Simulation summary

The band of the La-O stretch of OH bonded to La (one mode per cell) at the reacting site before the step La-O-H* + HfCl4 → La-O-HfCl3* + HCl (earlier: LaCp3 binds at O-H and loses Cp as CpH, then H2O replaces the grafted group's Cp with OH, releasing CpH (twice)) on α-cristobalite SiO2(101) surface with 4.9 single silanol groups per nm² (supercell cross-section 1.6 nm²) was studied in PBEsol (remark: other bonds also changed, which the equation doesn't show), where its average length of the stretching bonds equals 2.125 Å.

An In atom (bonded to 6 O; 3.90 Å from the defect) at an O vacancy holding one H (charge -1; as H on metal; the missing O was bonded to 1 Ga and 3 Zn; nearest metals Ga at 1.8 Å, Zn at 1.9 Å, Zn at 2.5 Å, Zn at 2.9 Å and Zn at 3.3 Å) in a-InGaZnO (In:Ga:Zn = 2:1:3) was studied in r2SCAN (remark: not checked against measurements; a learned potential made the glass; it may ionize in a larger cell; metals trap two of the electrons, and in HSE06 such forms are almost never as stable as charge +1; without the cell's charged background, about 0.2 eV higher per unit of positive charge; with the core hole its sign may differ), where its initial-state chemical shift of the In 1s binding energy from its mean in the defect-free film equals -0.17 eV and its initial-state chemical shift of the In 1s XPS binding energy from the same atom's defect-free value equals 0.07 eV.

The reaction Ti-O + NH3 → Ti-NH2 + H-O of one molecule with one Ti-O bond in amorphous-phase TiSi2O6 (scission of a representative 1.79 Å bond, with 5 O around the attacked titanium and 2 Ti subtending 120° at the leaving oxygen) was studied in r2SCAN+rVV10 (remark: this method missed its lab check on reaction energies; a learned potential made the glass; other bonds change too; the search is unsure in glasses with a metal; the attacked bond doesn't fully break), where its ΔrG at 25 °C and gas partial pressures of 1 bar each equals 0.95 eV, its ΔrG at 400 °C and gas partial pressures of 1 bar each equals 1.59 eV and its ΔrG at 900 °C and gas partial pressures of 1 bar each equals 2.39 eV.

Within HSE06 on r2SCAN geometries, an O atom (bonded to 1 In and 2 Ga; 2.64 Å from the defect) at an O vacancy (charge 0; the missing O was bonded to 2 Ga and 1 Zn; nearest metals Ga at 0.9 Å, Ga at 2.0 Å, Zn at 2.2 Å, Zn at 2.9 Å and Ga at 3.2 Å) in a-InGaZnO (In:Ga:Zn = 2:3:1) (remark: such values missed their lab check; a learned potential made the glass; includes a lasting rearrangement of the glass) is found to have a ¹⁷O NMR quadrupolar coupling parameter C_Q of -5.03 MHz.

Within r2SCAN on HSE06 geometries, a W-on-Hf substitution complexed with a vacancy on the O sublattice in HZO (space group Pc) (polar orthorhombic phase, Hf and Zr in alternate (001) planes, charge +1, spin 1/2, on the O site with 2 Hf and 2 Zr at a mean 2.19 Å, about C1 symmetry, nucleus: W with 6 O at 1.94 to 2.16 Å, part of the defect and with the most spin) (remark: transition-metal guests' couplings missed their lab check; the orbital term is left out, and may be large; the isotropic part lacks core polarization; in a test radical the isotropic part was over 25% off the all-electron value) is found to have a dipolar hyperfine constant T(¹⁸³W) (A∥ = A_iso + 2T) of -27.2 MHz.

Within binary-encounter-Bethe (BEB) theory on G0W0 levels//ωB97X-D3(BJ), gaseous BMe(NMe2)2 (name: bis(dimethylamino)(methyl)borane) (remark: not checked against measurements) is found to have a total electron impact ionisation cross-section at 8 eV of 0.00134 Å², a total electron impact ionisation cross-section at 10 eV of 0.433 Å², a total electron impact ionisation cross-section at 12 eV of 1.10 Å², a total electron impact ionisation cross-section at 15 eV of 3.08 Å², a total electron impact ionisation cross-section at 20 eV of 8.06 Å² and a total electron impact ionisation cross-section at 30 eV of 15.4 Å².

Within r2SCAN molecular dynamics, one impact of a neutral 25 eV Ar atom on TiN(111), with a full layer of O in the places of the next N (0° incidence, line of flight 0.46 Å from O located 0.9 Å above the top and 1.34 Å from Ti located at the top, surface temperature 0 K, depths relative to the host's highest atom, below positive) (remark: one trajectory, not a mean) is found to have a kinetic energy (KE) of the substrate atoms at a simulation time of 68.5 fs of 7.15 eV, a kinetic energy (KE) of the substrate atoms at a simulation time of 93.5 fs of 7.84 eV, a kinetic energy (KE) of the substrate atoms at a simulation time of 113.1 fs of 7.57 eV, a kinetic energy (KE) of the substrate atoms at a simulation time of 132.7 fs of 11.22 eV, a kinetic energy (KE) of the substrate atoms at a simulation time of 151 fs of 9.41 eV and a kinetic energy (KE) of the substrate atoms at a simulation time of 169.3 fs of 9.38 eV.

The band of the antisymmetric stretch of H bonded to Si and Sn (one mode per cell) at the reacting site after the step SnH4(g) → SnH3* + H* (at neighbouring atoms of two dimers in one row (bare Si and bare Ge)) on pristine Si(001)(2×1) (supercell cross-section 2.4 nm²) was studied in r2SCAN+rVV10 (remark: not checked against measurements; the product may have lower forms), where its out-of-plane IR intensity per cell equals 94 km/mol.

Within r2SCAN+rVV10, wurtzite ZnO with 4.17% of the anions replaced by S (Zn48O46S2 cell at zero stress, uniform ferroelectric switching through the h-BN-like structure) is found to have a mean anion travel with respect to the cation sublattice of 1.263 Å and an average effective charge carried by an anion during switching of -1.99 e.

Within ωB97M-V/SMD//B3LYP-D4, the aqueous oxidation of the Si-Ge bond of SiH2(OH)-GeH3 (a cluster model of SiGe) by H2SO5 (3 further explicit waters, etchant at 1 mol/L, its parts already together, multistep oxidation) (remark: this method missed its lab check) is found to have a complexation free energy at 25 °C (reactant complex minus separated reactants) of 18.2 kJ/mol, a ΔGIM relative to the sum of the isolated reactants (adduct intermediate, T = 25 °C) of 39.9 kJ/mol, a Gibbs energy of the second transition state relative to the separated reactants (Si-O forms, Ge-O forms, Si-Ge breaks, O-O breaks and H transfer, 25 °C) of 91.2 kJ/mol and a G_rel of the product complex (25 °C, reference: infinitely separated reactants) of -456.3 kJ/mol.

An In atom (bonded to 6 O; 3.99 Å from the defect) at interstitial H (charge -1; as a hydroxyl; nearest metals Ga at 2.4 Å, Ga at 2.5 Å, In at 2.5 Å, Ga at 3.3 Å and Ga at 3.5 Å) in a-InGaZnO (In:Ga:Zn = 1:4:1) was studied in r2SCAN (remark: such values missed their lab check, which had only other elements; a learned potential made the glass; the structure isn't a minimum in HSE06; metals trap two of the electrons, and in HSE06 such forms are almost never as stable as charge +1; includes a lasting rearrangement of the glass; the sign means little, as η is near 1), where its ¹¹⁵In NQCC (C_Q) equals 108 MHz and its quadrupole asymmetry parameter η equals 0.94.

Within RPBE//rev-vdW-DF2, the reaction Al(Me-amd)* → Al* + Me-amd* on Al-terminated NiAl(100) (Me-amd: N,N'-dimethylacetamidinate) (remark: this method puts whole depositions too far uphill) is found to have a reaction energy for separately adsorbed reactants and products of -0.59 eV.

The recoil ejection of Zn from the surface of unterminated wurtzite-phase ZnO(10-10) (θ = 25° from the outward normal, φ random over open azimuths, Zn with 3 Zn-O surface bonds sitting 0.34 Å beneath the highest atom, 1.34 nm² cell, T = 0 K) was studied in r2SCAN molecular dynamics (remark: not checked against measurements), where its Eth for recoil ejection equals 9.42 eV and its threshold recoil energy normalized to the frozen-atom removal energy equals 1.46.

gaseous BF3(NH3) (name: amminetrifluoroboron) was studied in G0W0@ωB97X-D3(BJ)//ωB97X-D3(BJ) (remark: not checked against measurements), where its binding energy of occupied level 9 counted down from the HOMO, degenerate levels counted once equals 30.9 eV, its binding energy of occupied level 10 counted down from the HOMO, degenerate levels counted once equals 36.2 eV and its binding energy of occupied level 11 counted down from the HOMO, degenerate levels counted once equals 37.4 eV.

Within PBEsol, interstitial hydrogen atom at the 1/2⟨111⟩ screw dislocation in tantalum (space group Im-3m) (dislocation with b = 1/2⟨111⟩ lying along ⟨111⟩, defect–image distance 8.5 Å along the line) is found to have a distance between H and its closest neighboring atom in the bulk of 1.90 Å and a q_Löwdin(H), bulk of -0.10 e.

Within r2SCAN with half a core hole, an O atom (neighbours Zn at 1.89 Å (which has 3 O), Zn at 2.06 Å (4 O), Zn at 2.06 Å (4 O), In at 2.25 Å (5 O); 1.57 Å from the defect) at an O vacancy (charge +2; the missing O was bonded to 1 In and 3 Zn; nearest metals Zn at 2.1 Å, Zn at 2.1 Å, In at 2.5 Å, Zn at 2.8 Å and In at 3.3 Å) in amorphous ternary oxide containing indium and zinc in a mole ratio of 1 to 3 (broadened by 1 eV, energy scale aligned to the experimental peak of ZnO) (remark: such values missed their lab check; a learned potential made the glass) is found to have an E_onset (O K-edge, σ = 0.25 Mb) of 531.76 eV, a centroid energy of the O K-edge absorption spectrum between 528 and 548 eV of 538.55 eV, an energy of the 1st of 5 peaks in the oxygen K-edge X-ray absorption spectrum of 534.2 eV, an O K-edge XAS peak position (peak 2 of 5) of 536.0 eV, a hν at O K-edge XAS peak 3 of 5 of 540.3 eV and an E_peak (O K-edge XAS, peak 4 of 5) of 543.8 eV.

Within PBE0-D3(BJ)/SMD//B3LYP-D4, aqueous Si-N bond cleavage of Si(NH2)2-NH in the Si(NH2)2NH(SiH2NH)3 ring (silicon nitride cluster model) by HF with H3O⁺ (reactants plus 3 explicit H2O, preformed etchant complex conc. 1 M, associative mechanism) (remark: this method missed its lab check; the change with temperature is unreliable; another path, with a much lower barrier, may be taken instead; ωB97M-V's Si-N barriers are far below those from measured etch rates) is found to have a log10 k (Eyring, per bond, k in s⁻¹, 80 °C, 1 M preassociated etchant) of 6.3.

an unsupported (010) nanosheet comprising 6 cationic layers of orthorhombic Pca21-HfO2 (polar axis c, 2×1 cell, bare, doped with 1 Al for Hf and 1 interstitial H per 53 Å² cell, dopants in the second cation layer at the face with the higher vacuum level before doping) was studied in PBEsol on r2SCAN+rVV10 geometries (remark: the same calculation in r2SCAN+rVV10 missed its lab check), where its segregation energy relative to the film center (negative = favorable) equals -0.870 eV per Al.

Within HSE06, a Mo-on-Ga substitution in gallium nitride (charge +2, spin 1/2, about Cs symmetry, nucleus: Mo with 4 N at 1.90 to 1.93 Å, part of the defect and with the most spin) (remark: transition-metal guests' couplings missed their lab check; the orbital term is left out, and may be large) is found to have an A_iso(⁹⁵Mo) of 67.8 MHz and an anisotropic ⁹⁵Mo hyperfine constant b (A∥ = a + 2b) of 30.2 MHz.

Within harmonic transition-state theory on RPBE//rev-vdW-DF2, CH3N* → CH2N* + H* on Al/Cu-terminated θ-CuAl2(101) is found to have a log10 of the rate constant of the forward reaction in s⁻¹ at 200 °C of -1.3, a log10 of the rate constant of the forward reaction in s⁻¹ at 300 °C of 1.2, a log10 of the rate constant of the forward reaction in s⁻¹ at 400 °C of 2.9 and a log10 of the reverse reaction rate per site in s⁻¹ at unit coverages and 300 °C of 9.2.

Within HSE06 ΔSCF on r2SCAN geometries, a Si-on-In substitution complexed with a vacancy on the P sublattice in indium phosphide (charge 0, atom: In with 3 P at 2.61 to 2.68 Å and 1 In at 3.04 Å, 2.0 Å from the defect) (remark: such values missed their lab check, which had only other elements; one k-point can split like atoms by about 0.3 eV) is found to have an In 3d BE shift vs. pristine crystal of -0.15 eV.

A surface Ga atom (bonded to 3 O, and to S of the adsorbate; level with the adsorbate-free surface's top heavy atom; one of 2 alike) beside reacted H2S (split into SH (on Ga) and H (on O)) on bare (010) face of beta-Ga2O3 (surface concentration Γ = 0.73 nm⁻²) was studied in HSE06 ΔSCF on r2SCAN+rVV10 geometries (remark: its lab check passed, but had no case like this; the surface is metastable, as it has a lower form; other products may be lower), where its Ga 2p3/2 binding energy shift relative to the substrate peak equals -0.09 eV.

Within r2SCAN on HSE06 geometries, a Si-on-La substitution complexed with interstitial O in A-lanthanum oxide (charge 0, spin 1/2, about C1 symmetry, nucleus: La with 8 O at 2.40 to 2.80 Å, 2.79 Å from the atom with the most spin, mean of 2 alike) (remark: this charge is never the stable one; the isotropic part lacks core polarization) is found to have an isotropic part of the ¹³⁹La hyperfine tensor of -19.2 MHz and an anisotropic ¹³⁹La hyperfine coupling constant b (A∥ = a + 2b) of -1.48 MHz.

Ir on Zr's site in monoclinic ZrO2 (space group P21/c) (charge +3, spin 2, about C1 symmetry, nucleus: Zr with 7 O at 2.04 to 2.26 Å, 3.23 Å from the atom with the most spin) was studied in PBEsol on HSE06 geometries (remark: hardly checked against measurements for such a metal; not a gapped ground state in this method; the isotropic part lacks core polarization), where its b(⁹¹Zr) (axial hf coupling, A∥ = a + 2b) equals -0.99 MHz.